Calculated properties

Formula  Symmetry  System  Functional  Remark  Result
Mo_i in a-SiBCN:H (8% H)  -  cell average, taking the minimum-energy configuration from each cell  DD-PBE0 on r2SCAN geometries  not checked against measurements; the glass is a bond-switching model; charge or spin leaves the guest in some cells; the guest binds to a flaw of the glass in some cells; this method may prefer other sites; a charge between them is left out, as it didn't stay on the guest  (4+/2+) defect level above the top of the valence band 0.51 eV
alpha-quartz GeO2  P3121  vacancy of O next to a vacancy of O, in its lowest form at each charge  r2SCAN  its two charges lie on unlike sites or axes; not checked against measurements  (0/1−) defect level above the top of the valence band 4.16 eV; shift per unit pressure of the (0/-1) defect level measured from the valence band edge, ET − EV 63 meV/GPa; pressure derivative of the (0/-1) level depth below the conduction-band minimum -21 meV/GPa
vanadium on Zr's site in free-standing monolayer 1T-ZrS2  -  -  r2SCAN+rVV10  such values missed their lab check  (2+/0) defect level above the top of the valence band -0.15 eV; (2+/0) defect level below the bottom of the conduction band 1.68 eV; position of the +2/0 defect transition level relative to E_vac -6.95 eV
zinc-blende GaP  F-43m, cubic  interstitial P (P_i), ground-state configuration in each charge state  r2SCAN  not checked against measurements  (1+/0) defect level above the top of the valence band 0.89 eV; shift per unit pressure of the (+1/0) defect level measured from the valence band edge, ET − EV -10 meV/GPa; pressure derivative of the (+1/0) level depth below the conduction-band minimum -9 meV/GPa
beta-Ga2O3  C2/m  interstitial Ti  HSE06  a lower state may be missing; less sure for a partly filled d or f shell; the host's gap may be too narrow; this method missed its lab check  (4+/3+) defect level above the top of the valence band 2.87 eV; (4+/3+) defect level below the bottom of the conduction band 1.35 eV; (3+/2+) defect level above the top of the valence band 3.71 eV; (3+/2+) defect level below the bottom of the conduction band 0.51 eV
Mg substituting for Ga in free-standing monolayer GaSe  -  -  dielectric-dependent range-separated hybrid r2SCAN  such values missed their lab check  (1+/0) defect level above the top of the valence band 0.85 eV; (1+/0) defect level below the bottom of the conduction band 2.89 eV; position of the +1/0 defect transition level relative to E_vac -5.94 eV; (0/1−) defect level above the top of the valence band 1.62 eV; (0/1−) defect level below the bottom of the conduction band 2.12 eV; position of the 0/-1 defect transition level relative to E_vac -5.18 eV
m-HfO2  -  Y replacing Hf (Y_Hf), net magnetization 1 μB (q = 0), 0 μB (q = -1)  HSE06  the same atoms are lower as another defect; the host itself traps this carrier about as well  (0/1−) defect level above the top of the valence band 0.49 eV; (0/1−) defect level below the bottom of the conduction band 5.23 eV
InGaZnO4  P2/m, monoclinic  vacancy–Si defect pair (V_In–Si_Ga), cation-ordered phase, lowest-total-energy configuration at each defect charge  DD-r2SCAN  not checked against measurements  (1−/2−) defect level above the top of the valence band 1.90 eV; shift per unit pressure of the (-1/-2) defect level measured from the valence band edge, ET − EV -6 meV/GPa; pressure derivative of the (-1/-2) level depth below the conduction-band minimum 29 meV/GPa
4H-SiC  -  interstitial W atom (W_i), net magnetization 0 μB (q = +2), 1 μB (q = +1)  HSE06  -  (2+/1+) defect level above the top of the valence band 1.21 eV; (2+/1+) defect level below the bottom of the conduction band 1.93 eV
F substituting for Te in free-standing monolayer 2H-WTe2  -  -  HSE06  such values missed their lab check  (1+/0) defect level above the top of the valence band 0.60 eV; (1+/0) defect level below the bottom of the conduction band 0.93 eV; position of the +1/0 defect transition level relative to E_vac -4.40 eV; (0/1−) defect level above the top of the valence band 1.38 eV; (0/1−) defect level below the bottom of the conduction band 0.15 eV; position of the 0/-1 defect transition level relative to E_vac -3.62 eV
interstitial Al atom in sp²-bonded a-BN  -  cell average, taking the minimum-energy configuration from each cell  DD-PBE0 on r2SCAN geometries  not checked against measurements; the glass is a bond-switching model; a charge between them is left out, as it didn't stay on the guest  (3+/1+) defect level above the top of the valence band 0.37 eV
polar orthorhombic ZrO2  -  Sn replacing Zr (Sn_Zr)  DD-RSH-CAM  -  (0/2−) defect level above the top of the valence band 4.99 eV; (0/2−) defect level below the bottom of the conduction band 1.48 eV
Cl on Se's site in free-standing monolayer WSSe (Janus 2H)  -  -  rev-vdW-DF2  such values missed their lab check  (1+/0) defect level above the top of the valence band 1.12 eV; (1+/0) defect level below the bottom of the conduction band 0.62 eV; position of the +1/0 defect transition level relative to E_vac -4.52 eV; (0/1−) defect level above the top of the valence band 1.70 eV; (0/1−) defect level below the bottom of the conduction band 0.04 eV; position of the 0/-1 defect transition level relative to E_vac -3.94 eV
zinc-blende SiGe  F-43m  Cd on Si's site, an ordered alloy, net spin 1 μB at charge -1 and 0 μB at charge -2  HSE06  -  (1−/2−) defect level above the top of the valence band 0.55 eV; (1−/2−) defect level below the bottom of the conduction band 0.54 eV
diamond cubic Si  Fd-3m, cubic  Mg at a substitutional site (Mg_Si), net magnetization 1 μB (q = -1), 0 μB (q = -2)  HSE06  -  (1−/2−) defect level above the top of the valence band 0.78 eV; (1−/2−) defect level below the bottom of the conduction band 0.36 eV
Zn4SeS3  P-43m  As on Se's site, an ordered alloy  DD-RSH-CAM  this method missed its lab check  (1+/0) defect level above the top of the valence band 0.84 eV; (1+/0) defect level below the bottom of the conduction band 2.86 eV; (0/1−) defect level above the top of the valence band 1.35 eV; (0/1−) defect level below the bottom of the conduction band 2.35 eV
corundum (Al2O3)  -  interstitial W atom (W_i)  r2SCAN with HSE06 band edges  a lower state may be missing; spin-orbit coupling matters here, and is left out; less sure for a partly filled d or f shell; an unsure finite-size correction; the host's gap may be too narrow; the guest may have taken a host atom's site  (3+/2+) defect level above the top of the valence band 4.60 eV; (3+/2+) defect level below the bottom of the conduction band 3.51 eV
Re on Mo's site beside O on S's site in free-standing monolayer 2H-MoS2  -  -  dielectric-dependent range-separated hybrid r2SCAN  such values missed their lab check  (1+/0) defect level above the top of the valence band 1.79 eV; (1+/0) defect level below the bottom of the conduction band 0.96 eV; position of the +1/0 defect transition level relative to E_vac -4.87 eV
cubic GaAs  -  interstitial Ir atom (Ir_i), net magnetization 1 μB (q = 0), 0 μB (q = -1)  r2SCAN  this method missed its lab check  (0/1−) defect level above the top of the valence band 0.83 eV; (0/1−) defect level below the bottom of the conduction band 0.13 eV
adsorbed O adatom on a free-standing single puckered layer of SnSe  -  -  r2SCAN+rVV10  the same atoms are lower as another defect; one charge is never the lowest in HSE06 (negative U); such values missed their lab check  (0/1−) defect level above the top of the valence band 1.06 eV; (0/1−) defect level below the bottom of the conduction band 0.33 eV; position of the 0/-1 defect transition level relative to E_vac -3.60 eV
zinc-blende AlP  F-43m  interstitial B  r2SCAN with HSE06 band edges  a lower state may be missing; an unsure finite-size correction  (3+/2+) defect level above the top of the valence band 0.43 eV; (3+/2+) defect level below the bottom of the conduction band 1.85 eV
adatom of H on free-standing monolayer WS2 (2H) under 2% biaxial tension  -  -  HSE06  such values missed their lab check  (0/1−) defect level above the top of the valence band 1.96 eV; (0/1−) defect level below the bottom of the conduction band -0.09 eV; position of the 0/-1 defect transition level relative to E_vac -4.06 eV
ordered Hf0.5Zr0.5O2  Pc, monoclinic  C–Al defect pair (C_O–Al_Zr), atomically ordered alloy, global-minimum geometry for each charge state q  r2SCAN  the pair may not be bound; its two charges lie on unlike sites or axes; not checked against measurements  (0/3−) defect level above the top of the valence band 2.82 eV; shift per unit pressure of the (0/-3) defect level measured from the valence band edge, ET − EV 7 meV/GPa; pressure derivative of the (0/-3) level depth below the conduction-band minimum 6 meV/GPa
freestanding 1T-PtSe2 monolayer with one In adatom  -  -  r2SCAN+rVV10  such values missed their lab check  (1+/0) defect level above the top of the valence band 1.07 eV; (1+/0) defect level below the bottom of the conduction band 0.50 eV; position of the +1/0 defect transition level relative to E_vac -4.88 eV; (0/1−) defect level above the top of the valence band 1.83 eV; (0/1−) defect level below the bottom of the conduction band -0.26 eV; position of the 0/-1 defect transition level relative to E_vac -4.12 eV
an extra Al atom in amorphous Si4O5N2  -  mean over cells' lowest sites  r2SCAN+rVV10 on r2SCAN geometries  not checked against measurements; a learned potential made the glass; charge or spin leaves the guest in some cells  (3+/2+) defect level above the top of the valence band 0.06 eV; (2+/1+) defect level above the top of the valence band 0.14 eV; (1+/0) defect level above the top of the valence band 2.39 eV
wurtzite GaN  P63mc  F on N's site, in its lowest form at each charge  r2SCAN  not checked against measurements  (2+/0) defect level above the top of the valence band 2.10 eV; shift per unit pressure of the (+2/0) defect level measured from the valence band edge, ET − EV -4 meV/GPa; pressure derivative of the (+2/0) level depth below the conduction-band minimum 40 meV/GPa
Cr substituting for Se in free-standing monolayer 2H-MoSe2  -  -  r2SCAN+rVV10  such values missed their lab check  (1+/0) defect level above the top of the valence band 0.17 eV; (1+/0) defect level below the bottom of the conduction band 1.40 eV; position of the +1/0 defect transition level relative to E_vac -5.41 eV; (0/1−) defect level above the top of the valence band 1.04 eV; (0/1−) defect level below the bottom of the conduction band 0.53 eV; position of the 0/-1 defect transition level relative to E_vac -4.54 eV
h-BN  P6_3/mmc, hexagonal  Mn replacing B (Mn_B)  r2SCAN+rVV10 with HSE06 band edges  less sure for a partly filled d or f shell; a charge may not be stable; the host's gap may be too narrow; this method missed its lab check  (1−/2−) defect level above the top of the valence band 5.38 eV; (1−/2−) defect level below the bottom of the conduction band 0.14 eV
cuprite (Cu2O)  -  Al replacing Cu (Al_Cu)  r2SCAN with HSE06 band edges  spin-orbit coupling matters here, and is left out  (2+/1+) defect level above the top of the valence band 0.49 eV; (2+/1+) defect level below the bottom of the conduction band 1.54 eV; (1+/0) defect level above the top of the valence band 1.21 eV; (1+/0) defect level below the bottom of the conduction band 0.83 eV
zincite (ZnO)  -  H–vacancy defect pair (H_i–V_Zn), ground-state configuration in each charge state  DD-r2SCAN  not checked against measurements  (1+/0) defect level above the top of the valence band 0.72 eV; shift per unit pressure of the (+1/0) defect level measured from the valence band edge, ET − EV -25 meV/GPa; pressure derivative of the (+1/0) level depth below the conduction-band minimum 41 meV/GPa
substrate-free 1L-MoSi2N4 with one adsorbed H atom  -  -  dielectric-dependent range-separated hybrid r2SCAN  such values missed their lab check  (1+/1−) defect level above the top of the valence band 1.58 eV; (1+/1−) defect level below the bottom of the conduction band 1.27 eV; position of the +1/-1 defect transition level relative to E_vac -4.44 eV
an extra Mo atom in organosilicate glass (SiCOH) with one methyl group to each Si  -  mean over cells' lowest sites  HSE06 on r2SCAN geometries  not checked against measurements; the glass is a bond-switching model  (2+/1+) defect level above the top of the valence band 2.44 eV; (1+/0) defect level above the top of the valence band 3.66 eV